Simulation summary

GGA-PBEsol gives tetragonal YCo2BGe (I4mm, No. 107) an elastic stiffness constant C33 of 158.1 GPa, an elastic stiffness constant C44 of 123.1 GPa, a Poisson's ratio (Voigt–Reuss–Hill average) of 0.222, an isotropic aggregate VP of 6.126 km s⁻¹, a polycrystalline transverse sound velocity of 3.662 km s⁻¹ and an elastic Debye temperature θD of 512.1 K.